{"compound": "amorphous InGaZnO4 of low density (5.24 g/cm³)", "system": "In atom (with a share of the trapped electrons; neighbours O at 2.04 and 2.19 Å; nearest metal In at 2.86 Å; 1.75 Å from the defect) at an O vacancy (charge 0; the missing O was bonded to 2 In and 2 Zn; nearest metals In at 1.8 Å, In at 2.2 Å, Zn at 2.5 Å and Zn at 2.6 Å)", "method": "LAK on r2SCAN geometries", "remark": "such values missed their lab check, which had only other elements; a learned potential made the glass; the sign means little, as η is near 1", "indium-115 quadrupolar coupling C_Q [MHz]": -511, "quadrupole asymmetry parameter η": 0.96}